ZrScN2 (space group R-3m) by r2SCAN+rVV10 => bulk modulus 241 GPa
Sn3BiLiTe5 (space group R3m) by HSE06 hybrid DFT (remark: without spin-orbit coupling) => calculated electronic band gap 0.45 eV
InMg3N (space group Pm-3m), (100) face by BEEF-vdW, on RPBE's structures => ΔE_ads of Cl* (DFT, BEEF-vdW) -2.41 eV
C6N4 (space group P21/c), (100) surface by r2SCAN+rVV10 => surface energy per unit area 0.15 J m-2
Al4FeMn3 (space group P4/mmm) by r2SCAN meta-GGA => formation energy -0.30 eV/atom
ScIn3N4 (space group Cm), (10-1) surface by r2SCAN meta-GGA => surface energy per unit area 1.50 J m-2
Ni3PtGe4 (space group P21/m), (012) surface, no spin by r2SCAN meta-GGA => work function φ 4.78 eV
tetradymite-type Hf2PTe2 (space group R-3m) by r2SCAN+rVV10 => shear modulus 30 GPa, E 74 GPa
BaLa2Te5O14 (space group C2/c) by r2SCAN meta-GGA => formation energy -2.01 eV/atom
Ca5Si2N6 (space group C2/c) by r2SCAN meta-GGA => bulk modulus 105 GPa
Cr12Ba17NaS36 (space group C2), (101) face by r2SCAN meta-GGA => surface energy per unit area 0.67 J m-2
K2Ag2SnSe4 (space group P2/c), neutral Se vacancy by r2SCAN+rVV10 => change in net spin moment caused by a single vacancy 0.00 μB